{"compound": "wurtzite GaN", "space_group": "P63mc", "system": "Ca on Ga's site next to Sc on Ga's site, charge +1, spin 1, about Cs symmetry, nucleus: Ga with 4 N at 1.91 to 1.99 Å, 1.99 Å from the atom with the most spin, mean of 2 alike", "method": "r²SCAN on HSE06 geometries", "⁶⁹Ga quadrupolar coupling constant CQ [MHz]": 20.9, "∫(ρ↑ − ρ↓) dV over the atom's Voronoi cell [electrons]": -0.006}